rev-vdW-DF2 gives NH$_{3}$(ads) on RuAl(110) with Al/Ru termination a shortest N–Ru bond length between adsorbate and surface of 2.24 Å and an adsorbate N–H bond length of 1.02 Å.